Calculated properties

crystal, system, theory, remark, "σ_peak (O K-edge absorption, 1st of 3 peaks) [Mb]", O K-edge XAS peak cross-section (peak 2 of 3) [Mb], oxygen K-edge X-ray absorption cross section at peak 3 of 3 [Mb]
a-InGaZnO4 at a low density of 4.75 g/cm³, "O atom (neighbours Ga at 1.83 Å (which has 4 O), Zn at 2.00 Å (4 O), In at 2.08 Å (5 O)), defect-free quenched configuration #1, spectral broadening 1 eV, measured ZnO peak used as the energy calibration standard", r2SCAN with a full core hole, not checked against measurements; a learned potential made the glass, 1.09, 0.59, 0.42